DFT results

Crystal  Case  Method  Remark  Mean internuclear distance r of the bonds taking part in the stretch [Å]
low-cristobalite SiO2(101) (single-silanol coverage: 4.9 nm⁻²)  band of the Hf-N stretch of N bonded to two C and Hf (mixed with the rock of CH3 bonded to N; symmetric N-C stretch of CH3 bonded to N; the higher in wavenumber of 2 such; one mode per cell) at the reacting site after the step O-H* + HfCp(NMe2)3 → O-Hf(C5H5)(NMe2)2* + HNMe2, 1.6 nm² per periodic cell  DFT (PBEsol)  the product may have lower forms  2.006